First-principles data

HfS₂Se (No. 11) | derived from perturbation theory for the dielectric response (r²SCAN) | in-plane optical anisotropy Δn: 0.201
I₂Tl (No. 2) | derived from perturbation theory for the dielectric response (r²SCAN) | in-plane optical anisotropy Δn: 1.765
beta-HfIN | derived from perturbation theory for the dielectric response (r²SCAN) | in-plane optical anisotropy Δn: 0.000
SbPO4 (P21/m) | derived from perturbation theory for the dielectric response (r²SCAN) | in-plane optical anisotropy Δn: 0.087